Ba4MnSn3O12 in Im-3m, (211) surface, half a plane of O termination above Ba2Sn2O2, from the bulk band edges | HSE06 hybrid DFT | E_vac − E_CBM: 4.38 eV
C12H12CdN12 in P-1, (110) surface, H termination above H and N, from the bulk band edges | HSE06 hybrid DFT | E_vac − E_CBM: 1.37 eV
AgMg2GaS4 in I-42m, (101) surface, ending in half a plane of Ag over S, from the bulk band edges | r2SCAN meta-GGA | E_vac − E_CBM: 3.52 eV
Ba3GaS4Br in Pnma, (100) surface, Br termination above S, from the bulk band edges | r2SCAN+rVV10 | E_vac − E_CBM: 2.59 eV
Ba2La(CO3)3F in P21/m, (013) surface, ending in F over 4 O, from the bulk band edges | r2SCAN meta-GGA | E_vac − E_CBM: 1.48 eV
ordered Mg0.25Zn0.75S in P-43m, (100) surface, half a plane of Zn termination above 2 S, from the bulk band edges | r2SCAN meta-GGA | E_vac − E_CBM: 3.17 eV
zirconium triselenide (ZrSe3) in P2_1/m, (10-1) surface, half a plane of Se termination above Zr, half a plane of Se and Se, from the bulk band edges | HSE06 hybrid DFT | E_vac − E_CBM: 4.42 eV
Ca2Ti7O16 in R-3, (2-1-13) surface, ending in 5 O over 3 O, from the bulk band edges | r2SCAN meta-GGA | E_vac − E_CBM: 4.13 eV
LiPrO2 in P2_1/c, (001) surface, O termination above LiPrO, from the bulk band edges | r2SCAN meta-GGA (remark: 4f levels left out) | E_vac − E_CBM: 1.68 eV
huntite (CaMg3(CO3)4), (11-23) surface, O termination above 2 O and C, from the bulk band edges | HSE06 hybrid DFT | E_vac − E_CBM: 0.76 eV
rutile TiO2 in P42/mnm, (100) surface, ending in O over Ti, from the bulk band edges | r2SCAN meta-GGA | E_vac − E_CBM: 5.54 eV [measured: TiO2 (rutile, P42/mnm): electron affinity 4 eV (single crystal, vacuum-reduced n-type, derived using Au work function 4.9 eV, Au Schottky barrier height)]
AgZn2GaS4 in I-42m, (110) surface, AgGaS2 termination above S, from the bulk band edges | HSE06 hybrid DFT | E_vac − E_CBM: 3.82 eV